DFT results

According to r²SCAN+SOC, Cr₂RhB₂ [Immm] has a magnetic anisotropy constant K of 1.53 MJ/m³ and a magneto-crystalline anisotropy energy E_MCA of 0.25 meV per magnetic atom.

At the r²SCAN shifted to the HSE06 gap+SOC level, BaIn₂ThTe₄ [P2/m] shows a n(0) of 3.18, an optical permittivity ε_opt of 10.1, a n(589 nm) of 3.84, a double refraction at long wavelengths of 0.301, a birefringence Δn at 589 nm of 0.304 and a direct absorption edge (α = 1 μm⁻¹) of 1.25 eV.

At the DFT-r2SCAN level, Sc₂TiN₃ [I4/mmm] (remark: metallic, and in good metals electrons carry most of the heat) shows an electronic heat conductivity λe at 300 K by the Wiedemann–Franz–Lorenz law of 40 W/mK, a K/μ of 1.28, a P-wave velocity VP of 10.1 km s⁻¹, a transverse speed of sound of 6.27 km s⁻¹, a mean acoustic wave velocity of 6.92 km s⁻¹, a Debye characteristic temperature of 936 K and a minimum phonon thermal conductivity of 2.6 W/mK.

At the DFT-r2SCAN level, Cu₂PtSe₄ [Imma] shows a 3d-projected local density of states at the Fermi level per eV per copper atom of 0.44, a 5d-projected local density of states at the Fermi level per eV per platinum atom of 0.096 and a 4p-projected local density of states at the Fermi level per eV per selenium atom of 0.58.